Au2SnSb (space group R-3m), (11-20) surface, 4.1 Å film by DFT (PBEsol) -> work function φ 4.31 eV